fluorite-type PtSn2 (Fm-3m), (311) surface, 3.9 Å film by r²SCAN-L → DOS near E$_{F}$ (about ±0.2 eV) 0.660 states/eV per atom